Computed values

rVV10 run on MoSSe [Pmmn], nanosheet, 2 layers finished: cleavage energy = 0.47 J m-2
r²SCAN run on Al₂Ga₃P₃Sb₂ [Imm2] (remark: doubtful) finished: effective mass of electrons = 0.25 mₑ
HSEsol run on Pd2Se3 [Pbcn], (010) surface, 13.0 Å film finished: calculated band gap Eg = 0.00 eV
PET-OMat-S (machine-learned potential) run on Mg3Ir2CuIn3 [P-62m], Ca substituting for Mg, 1 in 9 finished: energy of substitution = -0.13 eV
PET-OMAD-S (machine-learned potential) run on ZnSr₂NAs [P2₁/m] finished: mean atomic volume = 22.0 A^3/atom
PBEsol run on Sn₂AuCo₃, slab model of the (101̄0) surface, about 11 Å thick (on the ordered crystal's own axes) finished: near-Fermi-level density of states (DOS, window half-width ≈ 0.2 eV) = 0.931 states/eV per atom, spin polarization ratio near the Fermi energy = -40.42 %, highest spin moment of any atom = 1.390 μB
r²SCAN run on wolframite-type magnesium molybdate [P2/c] finished: effective mass of electrons = 1.81 mₑ
PBEsol run on lithium oxide [P4₂/mnm], (001) slab, 13.8 Å film finished: calculated smallest direct gap = 3.203 eV
r²SCAN run on W₃Ta₃B₄ [C2] finished: lattice parameter a = 8.606 Å, b = 8.551 Å, c lattice constant = 3.255 Å
MACE-MPA-0 (machine-learned potential) run on Zn₆CdS₇ [R3m], point defect I(S) (site 4 of 7), 1 in 21 finished: energy of substitution = 1.08 eV
r²SCAN run on SnV₂ZrSe₈ [C2], nanosheet, 2 layers finished: total magnetic moment per atom = 0.17 Bohr magnetons per atom
r2SCAN+rVV10 run on VNb₄N₅ [P6̄m2], neutral point defect v(V), 40-atom cell, from the pure elements finished: formation enthalpy = 4.20 eV
HSE06 run on GaRh₃, slab model of the (111) surface, about 13 Å thick finished: calculated band gap Eg = 0.00 eV
SOGGA11 run on BaIr [R-3m], neutral Ba vacancy, 28-atom cell finished: spin polarization ratio near the Fermi energy = 9.29 %, highest spin moment of any atom = 0.058 μB
PBEsol run on AlGaZnO₄ [Imma] finished: mass density = 5.394 g/cm³, mean nearest-neighbour distance = 1.937 Å, lattice parameter a = 5.774 Å, b = 5.849 Å, c lattice constant = 8.243 Å, avg. distance from Zn to its 4 NNs = 1.964 Å
r2SCAN+D3(BJ) run on Nb₄Ti₄Ta [Fmm2] finished: mean atomic volume = 17.2 A^3/atom
LDA run on Ni₂NbSi₂ [I4/mmm], point defect Al(Ni), 1 in 10 (remark: doubtful: it includes the strain energy of another functional's geometry) finished: energy of substitution = 1.08 eV
SOGGA run on InAu₃Sc₄ [R3̄m], (112̄0) slab, 9.6 Å film finished: calculated band gap Eg = 0.00 eV
PBEsol run on Ni₇Pt₄Fe [P1̄] finished: total magnetic moment per atom = 0.73 Bohr magnetons per atom
PBEsol run on Co₆MnP₄ [P6̄m2], point defect Ni(Co) (11-fold site), 16.7% Ni finished: lattice parameter a = 6.466 Å, c lattice constant = 3.278 Å, average of the 11 shortest interatomic distances from the doping site = 2.448 Å, atomic volume change ΔΩ/Ω0 = 0.613 %
HSE12 run on Ga₃In₃SSe₅, nanosheet finished: electron affinity (EA) = 3.79 eV
r²SCAN run on In₅AgMg₄ [P4/mmm], neutral point defect V(In) (site 3 of 3), 40-atom cell, from the pure elements finished: formation enthalpy = 1.04 eV
PET-OMat-S (machine-learned potential) run on HfMoZrSnSe8 [P-1] (remark: doubtful: it includes the strain energy of another functional's geometry) finished: formation energy = -0.79 eV/atom
r²SCAN run on VKSe₂ [P6₃/mmc], (112̄0) slab, 8.7 Å film (remark: doubtful: the cells may differ in a second way, such as a distortion that only some of them made, so their differences needn't come from the stated change) finished: electron affinity (EA) = 3.03 eV
PBEsol run on BiLa₃O₆ [R3̄] finished: lattice parameter a = 10.18 Å, c lattice constant = 11.87 Å
PBEsol run on WVNb₂C₃ [R3m], (112̄0) slab, 6.1 Å film finished: surface energy σ = 3.20 J m-2
EAM (force field) run on NiPd₂Co₇ [P3m1] finished: single-crystal elastic constant C44 = 52.45 GPa, isotropic Poisson ratio (VRH) = 0.352
r²SCAN run on sodium nickel oxide [P2₁/c], (010) slab, 7.5 Å film finished: surface energy σ = 1.21 J m-2
LDA run on D4-ordered silver antimony telluride, (110) slab, 6.0 Å film finished: E_vac − E_VBM = 4.46 eV
PET-OMat-S (machine-learned potential) run on AlZn₂AgSc₄ [R3̄m], neutral point defect V(Al), 32-atom cell, from the pure elements finished: formation enthalpy = 1.82 eV
r²SCAN run on InSc₆YSiN₇ [P1], close pair finished: d_min(Si–Si) = 2.376 Å
HSE06 run on TaW2Mo [Imm2], neutral Mo vacancy, 36-atom cell, from the pure elements (remark: doubtful: it includes the strain energy of another functional's geometry) finished: formation enthalpy = 4.84 eV